{"compound": "zinc germanium diphosphide", "space_group": "P4̄m2", "method": "hybrid DFT (HSE06)", "calculated smallest direct gap [eV]": 1.182, "experiment": "ZnGeP2 (chalcopyrite, I-42d): smallest direct gap = 2.34 eV (298 K, at Gamma)"}